PBE+D3(BJ) gives monoclinic InSe [C2/m] (+3.6% biaxial strain in the (001) plane) a volume of 26.0 Å³ per atom.
PET-OMat-S (machine-learned potential) predicts that Mg7V [I4/mmm] (-2.4% biaxial strain in the (110) plane) (remark: doubtful) has a volume of 21.1 Å³ per atom.